## low-density amorphous InGaZnO4 (5.53 g/cm³), Zn atom (bonded to 4 O; 3.11 Å from the defect) at an O vacancy (charge 0; the missing O was bonded to 1 In, 1 Ga and 1 Zn; nearest metals Ga at 1.6 Å, In at 1.8 Å, Zn at 1.9 Å, Zn at 3.1 Å and Zn at 3.1 Å)
DFT (r2SCAN) results
remark: such values missed their lab check; a learned potential made the glass; includes a lasting rearrangement of the glass
nuclear quadrupole coupling constant C_Q of ⁶⁷Zn: -17.1 MHz
ηQ: 0.21